| Crystal | Symmetry | System | Functional | Remark | Result |
|---|---|---|---|---|---|
| amorphous InZnO_x (In/Zn = 1/5) | - | In atom (with a share of the trapped electrons; neighbours O at 2.17, 2.22 and 2.27 Å; nearest metal Zn at 2.80 Å; 4.38 Å from the defect) at interstitial H (charge -1; as a hydroxyl; nearest metals Zn at 2.4 Å, Zn at 2.4 Å, Zn at 2.6 Å, Zn at 2.8 Å and Zn at 2.9 Å) | DFT (r2SCAN) | such values missed their lab check, which had only other elements; a learned potential made the glass; it may ionize in a larger cell; metals trap two of the electrons, and in HSE06 such forms are almost never as stable as charge +1; includes a lasting rearrangement of the glass | ¹¹⁵In quadrupolar coupling constant C_Q -322 MHz; EFG asymmetry parameter η 0.39 |
| chlorine-doped SnO2 (space group P42/mnm) with 2.08% of the oxygen substituted (1.1×10²¹ dopant atoms/cm³) | - | periodically repeated neutral impurities of C2v symmetry, r2SCAN lattice of the pure host, spin-orbit coupling not included | DFT (r2SCAN) | the same calculation in HSE06 missed its lab check; another form is close in energy, and other methods may prefer it | Moss–Burstein shift from rigid-band filling of the pure host to the same electron concentration 1.486 eV; rigid-band electron optical effective mass of the undoped host at equal carrier density 0.405 m_e; bare plasma energy for the same number of electrons in the rigid bands of the undoped host 1.98 eV |
| Ir(100) substrate with a pseudomorphic Nb coating | - | - | r²SCAN+rVV10 | - | in-plane biaxial strain relative to the film's own bulk bcc (100) (positive = tensile) -17.7 %; biaxial misfit strain relative to fcc (100) at equal atomic volume (tensile positive) -7.6 % |
| rock-salt TiC | Fm-3m | Ge on Ti's site | DFT-PBEsol | not checked against measurements | trace of the relaxation volume tensor 0.8 Å³; dE_f/dε for biaxial strain in the (001) plane, tension positive -21 meV/%; strain coefficient of the formation energy for uniaxial stress along [100], tension positive -9 meV/% |
| isolated neutral F–Kr atom pair | - | lowest-lying state found, classical elastic scattering, repulsive part of the interaction, Kr initially at rest, vs. F lab kinetic energy | scalar-relativistic r²SCAN | not checked against measurements | nuclear stopping cross section per target atom at a projectile energy of 123 eV 100 eV Å²; nuclear stopping cross section per target atom at a projectile energy of 368 eV 182 eV Å²; nuclear stopping cross section per target atom at a projectile energy of 1227 eV 294 eV Å²; nuclear stopping cross section per target atom at a projectile energy of 3680 eV 394 eV Å² |
| In-Ga-Zn oxide (amorphous, 5:1:6 metal atomic ratio) | - | O atom (bonded to 1 In and 3 Zn; 3.85 Å from the defect) at interstitial H (charge +1; as a hydroxyl; nearest metals Zn at 2.4 Å, Zn at 2.5 Å, In at 2.5 Å, Zn at 2.5 Å and Ga at 2.6 Å) | HSE06 on r²SCAN geometries | such values missed their lab check; a learned potential made the glass | nuclear quadrupole coupling constant C_Q of ¹⁷O -1.97 MHz |
| the reaction CCHCHCCHCC* → CHCCHCC* + CHC* on Mo(110) | - | - | RPBE//rev-vdW-DF2 | not checked against measurements | ΔE_rxn (species adsorbed separately) -0.60 eV |
| the (32-51) twin boundary in WC-type MoP | - | - | r²SCAN + Landauer transport | this method missed its lab check on pure metals' clean boundaries | specific resistance (resistance × area) 2.86 fΩ m²; mean electron reflectivity 63.6 %; ballistic Landauer conductance per unit area 0.2220 ×10¹⁵ S/m² |
| NO adsorbed on bare anatase TiO2(101) | - | coverage 0.86 per nm², intact | ωB97M-V//r²SCAN+rVV10 | not checked against measurements | adsorption energy (negative if bound) -0.39 eV |
| α-cristobalite SiO2(101) with 4.9 single silanols per nm² | - | C atom (in C6H17N2OZr; bonded to 2 H, N and C; one of 2 alike) of the adsorbed product of the step O-Zr(NEtMe)3* + H2O → O-Zr(NEtMe)2(OH)* + HNEtMe (earlier: Zr(NEtMe)4 binds at O-H and loses NEtMe as HNEtMe), coverage 0.61 per nm² | r²SCAN+rVV10 | the product may have lower forms | d_C-H 1.10 Å; d_C-N 1.46 Å; r(C-C) 1.53 Å; perpendicular height above the outermost heavy atom of the adsorbate-free substrate 2.1 Å |
| bare (100) face of TiN | - | O atom (bonded to H and C; donating an H bond to N) of intact adsorbed EtCOOH, at a coverage of 0.86/nm² | r²SCAN on r²SCAN+rVV10 geometries | at best metastable, as a reacted form is lower; the hole is probably overscreened in this small cell | Bader charge of O with the core hole (hole charge included) -0.78 e; adsorbate Bader electron gain in the core-hole state (overstates charge transfer) 0.69 |
| gaseous HfCl2(NH2) | - | name: amidodichlorohafnium | binary-encounter-Bethe (BEB) theory on Hartree-Fock orbitals with an ωB97M-V threshold | not checked against measurements; Hartree-Fock's electronic state may differ from DFT's | maximum of the total ionization cross section σ_ion(E) for electron collisions 12.9 Å²; electron ionization (EI) cross-section peak energy 70 eV |